{"compound": "Nb2S3Se", "system": "sheet", "method": "GGA-PBE", "remark": "doubtful", "workfunction [eV]": 5.98}
{"compound": "tungsten vanadium selenide WVSe4", "system": "isolated sheet, fixed WMoSe4 cell", "method": "GGA-PBEsol", "workfunction [eV]": 5.40}